DFT results

Calculations on a wurtzite-type Al0.67Sc0.33N(0001) capacitor with Ti-terminated TiN(111) electrodes at zero bias (8 cation planes thick, ordered alloy with zigzag chains of the rarer cation, rock-salt TiN strained to fit the film, abrupt single-domain model, polarized from bottom to top, with one added H atom in the layer of cation plane 6 from the bottom, one per 55 Å², neutral cell) with r²SCAN+rVV10 (remark: not checked against measurements; the electrode is strained by up to 5.6%) yield an added-H to nearest-Sc distance (relaxed) of 2.20 angstrom, an added-H to nearest-N distance (relaxed) of 1.03 angstrom and an added-H to nearest-Al distance (relaxed) of 2.09 angstrom.